Computed values

DD-r2SCAN predicts that a complex of Ta replacing Hf and Ba replacing Hf in monoclinic hafnium dioxide in P2_1/c, monoclinic (spin-polarized, total moment 1 μB at charge state +2 and 0 μB at charge state +1) (remark: the host also self-traps holes; from an extrapolated curve; such barriers missed their lab check, and real ones can be far lower) has a hole capture barrier E_b (classical, CCD, initial charge state q = +1) of 0.01 eV and a non-radiative hole-capture barrier by Marcus theory, starting from charge state +1 of 0.03 eV.